First-principles data

Formula & Case & Functional & Remark & lg(k_fwd/s⁻¹) at 200 °C & lg(k_fwd/s⁻¹) at 300 °C & lg(k_fwd/s⁻¹) at 400 °C & log10 of the site-normalized backward rate constant in s⁻¹ at unit coverages, 300 °C \\
\hline
loss of one O atom from adsorbed RuO₃ to the Ru(0001) surface, leaving RuO₂* and O*, at a nitrogen precoverage of 5.9 atoms per nm² & lateral cell area: 1.02 nm² & harmonic transition-state theory on r2SCAN+rVV10//rev-vdW-DF2 & the same calculation in rev-vdW-DF2 missed its lab check on clean surfaces' barriers & 10.7 & 11.1 & 11.4 & 7.5 \\